Y2Rh3Ge (R-3m) ((0001) top surface, current in that plane and perpendicular to [11-20], single crystal with fully diffuse surfaces) was studied in r2SCAN + a Boltzmann size-effect model (remark: not checked against measurements; its bulk resistivity comes from a calculation that missed its lab check), where its ρ_film (5 nm, 295 K) equals 64.2 uOhm cm, its ρ_film (10 nm, 295 K) equals 51.7 uOhm cm and its ρ_film (20 nm, 295 K) equals 45.3 uOhm cm.
Within r2SCAN + a Boltzmann size-effect model, anti-rutile Ti2N ((001) surface orientation, [100] transport direction, no grain boundaries, purely diffuse surface scattering) (remark: not checked against measurements; its bulk resistivity comes from a calculation that missed its lab check) is found to have a ρ_film (5 nm, 295 K) of 61.4 uOhm cm, a ρ_film (10 nm, 295 K) of 49.3 uOhm cm and a ρ_film (20 nm, 295 K) of 43.1 uOhm cm.
L12 TaIr3 (Pm-3m) ((111) top surface, current along [10-1], single crystal with fully diffuse surfaces) was studied in r2SCAN + a Boltzmann size-effect model (remark: not checked against measurements; its bulk resistivity comes from a calculation that missed its lab check), where its ρ_film (5 nm, 295 K) equals 20.8 uOhm cm, its ρ_film (10 nm, 295 K) equals 14.8 uOhm cm and its ρ_film (20 nm, 295 K) equals 11.4 uOhm cm.
Within PBEsol + a Boltzmann size-effect model, L21 LuCu2In (orientation-averaged, single crystal, diffuse surface scattering (p = 0)) (remark: not checked against measurements; its bulk resistivity comes from a calculation that missed its lab check) is found to have a ρ_film (5 nm, 295 K) of 27.1 uOhm cm, a ρ_film (10 nm, 295 K) of 20.5 uOhm cm, a ρ_film (20 nm, 295 K) of 17.1 uOhm cm and a ρ_film (50 nm, 295 K) of 15.0 uOhm cm.
Within r2SCAN + a Boltzmann size-effect model, C54 TiGe2 (Fddd) ((010) surface on top, [100] current flow, single-crystal, purely diffuse surfaces, axes labelled a shortest, c longest) (remark: not checked against measurements; its bulk resistivity comes from a calculation that missed its lab check) is found to have a ρ_film (5 nm, 295 K) of 24.3 uOhm cm, a ρ_film (10 nm, 295 K) of 18.7 uOhm cm and a ρ_film (20 nm, 295 K) of 15.7 uOhm cm.
Within r2SCAN + a Boltzmann size-effect model, L12 Al3Sc ((110) surface orientation, [001] transport direction, no grain boundaries, purely diffuse surface scattering) (remark: not checked against measurements; its bulk resistivity comes from a calculation that missed its lab check) is found to have a ρ_film (5 nm, 295 K) of 21.4 uOhm cm, a ρ_film (10 nm, 295 K) of 14.1 uOhm cm and a ρ_film (20 nm, 295 K) of 10.1 uOhm cm.
rock-salt ZrN (orientation-averaged, single crystal, diffuse surface scattering (p = 0)) was studied in r2SCAN + spin-orbit coupling + a Boltzmann size-effect model (remark: not checked against measurements; its bulk resistivity comes from a calculation that missed its lab check; the phonons aren't converged), where its ρ_film (5 nm, 295 K) equals 20.8 uOhm cm, its ρ_film (10 nm, 295 K) equals 17.4 uOhm cm, its ρ_film (20 nm, 295 K) equals 15.8 uOhm cm and its ρ_film (50 nm, 295 K) equals 14.9 uOhm cm.